DFT results

Re2S2SeTe, free-standing 2D crystal by PBE => electronic DOS in a window of about ±0.2 eV centered on the Fermi energy 0.247 states/eV per atom
BiFeO3 [R3c], no spin by LDA+U => electronic DOS in a window of about ±0.2 eV centered on the Fermi energy 0.614 states/eV per atom